CaGeN2 (I-42d); r²SCANh; calculated least direct gap: 4.09 eV; density: 4.47 g/cm³; energy above competing phases: 9 meV/atom